First-principles data

PBE gives InAl3Sb4 (Amm2) (+1% uniaxial strain along [001]) a direction-averaged hole mass m_h (harmonic mean) of 0.105 m0, an E_strained − E_unstrained of 0.479 meV per atom and a σ_uniaxial (tensile > 0) of 0.491 GPa.
mBJ gives ZrHfCa2O6 (P4/mmm, #123) (remark: doubtful) a direction-averaged hole mass m_h (harmonic mean) of 1.550 m0.
r2SCAN+rVV10 gives WMoSSe3 (P3m1) (+4.5% shear strain between [1-100] and [11-20]) a direction-averaged hole mass m_h (harmonic mean) of 0.844 m0, an E_strained − E_unstrained of 9.943 meV per atom and a shear component of the stress tensor of 3.525 GPa.
LAK predicts that ScTlS2 (P63/mmc) has a direction-averaged hole mass m_h (harmonic mean) of 0.417 m0.
PBE gives HfZr2TiO8 (P-4m2) (remark: doubtful) a direction-averaged hole mass m_h (harmonic mean) of 1.587 m0.
mBJ gives Al2GaAs3 (Imm2, #44) (uniaxial strain ∥ [100]: -3.6%, transverse dimensions constant) a direction-averaged hole mass m_h (harmonic mean) of 0.273 m0.
r²SCAN gives BiSeS (C2/m, #12) a direction-averaged hole mass m_h (harmonic mean) of 0.491 m0.
PBEsol predicts that CdMg4O5 (Immm, #71) has a direction-averaged hole mass m_h (harmonic mean) of 1.769 m0, a polycrystalline shear modulus in the Voigt-Reuss-Hill approximation of 96.94 GPa, a Hill-averaged Young's modulus of 240.7 GPa, a Hill-averaged Poisson ratio of 0.242 and an aggregate compressional wave velocity V_P of 7.767 km/s.
r²SCAN gives B1 TlCl a direction-averaged hole mass m_h (harmonic mean) of 0.478 m0. Measurements on TlCl (Pm-3m) find a hole mass of 0.58 m_e (along [100], polaron mass, X point, parallel to 100, cyclotron resonance).
PBEsol predicts that K2PO3F (Pnma, #62) (uniaxial strain ∥ [100]: +2.4%, transverse dimensions constant) (remark: doubtful) has a direction-averaged hole mass m_h (harmonic mean) of 3.644 m0.
PBEsol predicts that Zr3HfO8 (Cmmm, #65) (under an applied pressure of 4 GPa) (remark: doubtful) has a direction-averaged hole mass m_h (harmonic mean) of 0.697 m0.
PBEsol gives Ga2InP3 (I-4m2, #119) (-2.4% [100] uniaxial strain) a direction-averaged hole mass m_h (harmonic mean) of 0.189 m0, an E_strained − E_unstrained of 4.759 meV per atom and a σ_uniaxial (tensile > 0) of -2.950 GPa.
r²SCAN gives In2SeS (P-6m2, #187) a direction-averaged hole mass m_h (harmonic mean) of 0.244 m0.
optB88-vdW gives PbZrSn2O6 (Fm-3m, #225) a direction-averaged hole mass m_h (harmonic mean) of 0.483 m0.
PBEsol gives Pb6S5Se (P-6m2, #187) a direction-averaged hole mass m_h (harmonic mean) of 0.259 m0.
PBE+D3(BJ) predicts that CdSn2ZnO4 (P4mm) (at 6 GPa) has a direction-averaged hole mass m_h (harmonic mean) of 1.121 m0.